Calculated properties

crystal & method & length of the breaking Nb-I bond in the transition state [Å] & iodine-hydrogen distance in the activated complex (bond being formed) [Å] & imaginary frequency of the transition state (magnitude, rigid slab) [cm⁻¹] & Q_ads^TS (Bader, net) [e] & zero-point energy contribution to the forward activation barrier [eV] \\
\hline
reaction NbI* + H* → Nb* + HI* on Si-terminated NbSi2(10-12) & rev-vdW-DF2 & 4.65 & 1.67 & 13 & 0.57 & -0.05 \\